Compound, Theory, Remark, Result
Ca3Ni deposited on HfO2, r2SCAN with HSE06 band edges, a learned potential made the glass; doubtful, p-type Schottky barrier 4.61 eV
hexagonal V2AlC(0001)/orthorhombic PdSe2(001) interface, r2SCAN+rVV10 with HSE06 band edges, this method failed a lab check: a barrier's change between two metals on one substrate, p-type Schottky barrier 0.287 eV
BeSi3 deposited on Al2O3, r2SCAN with HSE06 band edges, a learned potential made the glass; doubtful, p-type Schottky barrier 4.60 eV
CoTa on amorphous ZrO2, r2SCAN with HSE06 band edges, a learned potential made the glass; doubtful, p-type Schottky barrier 3.90 eV
GaN–B2Hf2O7 interface, r2SCAN with hybrid band edges, a learned potential made the glass, ΔEv (GaN relative to B2Hf2O7) 1.37 eV
AgMo deposited on ZrO2, r2SCAN with HSE06 band edges, a learned potential made the glass; doubtful, p-type Schottky barrier 3.91 eV
AgSi deposited on Al2O3, r2SCAN with HSE06 band edges, a learned potential made the glass; doubtful, p-type Schottky barrier 4.24 eV
AlPd deposited on HfO2, r2SCAN with HSE06 band edges, a learned potential made the glass; doubtful, p-type Schottky barrier 4.01 eV
IrSc deposited on HfO2, r2SCAN with HSE06 band edges, a learned potential made the glass; doubtful, p-type Schottky barrier 4.22 eV
AuSi on amorphous HfO2, r2SCAN with HSE06 band edges, a learned potential made the glass; doubtful, p-type Schottky barrier 4.05 eV
Pt3Cd deposited on HfSiO4, r2SCAN with HSE06 band edges, a learned potential made the glass; doubtful, p-type Schottky barrier 4.05 eV
amorphous La0.7Zr0.3O1N0.43 on 4H-SiC, r2SCAN with hybrid band edges, a learned potential made the glass, ΔEv (4H-SiC relative to La0.7Zr0.3O1N0.43) 0.428 eV
amorphous AlNdO3 on GaN, r2SCAN with hybrid band edges, a learned potential made the glass; 4f levels left out, ΔEv (GaN relative to AlNdO3) 0.850 eV
4H-SiC–Ba0.5Nb0.5O1.27N0.32 interface, r2SCAN with hybrid band edges, a learned potential made the glass, ΔEv (4H-SiC relative to Ba0.5Nb0.5O1.27N0.32) 1.73 eV
Bi3W deposited on SiO2, r2SCAN with HSE06 band edges, a learned potential made the glass; doubtful, p-type Schottky barrier 5.16 eV
Tc3Ti on amorphous HfO2, r2SCAN with HSE06 band edges, a learned potential made the glass; doubtful, p-type Schottky barrier 3.88 eV
Pd deposited on SiO2, r2SCAN with HSE06 band edges, a learned potential made the glass; doubtful, p-type Schottky barrier 4.41 eV
4H-SiC–Ca0.6Ta0.4O1.6 interface, r2SCAN with hybrid band edges, a learned potential made the glass, ΔEv (4H-SiC relative to Ca0.6Ta0.4O1.6) 3.27 eV
NiOs deposited on Al2O3, r2SCAN with HSE06 band edges, a learned potential made the glass; doubtful, p-type Schottky barrier 3.87 eV
Co3Cu deposited on HfO2, r2SCAN with HSE06 band edges, a learned potential made the glass; doubtful, p-type Schottky barrier 3.66 eV
BiCu deposited on ZrO2, r2SCAN with HSE06 band edges, a learned potential made the glass; doubtful, p-type Schottky barrier 3.51 eV
TaY deposited on HfO2, r2SCAN with HSE06 band edges, a learned potential made the glass; doubtful, p-type Schottky barrier 4.56 eV
VSe2–single-layer BiOCl interface, r2SCAN+rVV10 with HSE06 band edges, "this method failed a lab check: a barrier's change between two contacts, against spectra", p-type Schottky barrier 3.00 eV
MnMo deposited on SiO2, r2SCAN with HSE06 band edges, a learned potential made the glass; doubtful, p-type Schottky barrier 5.05 eV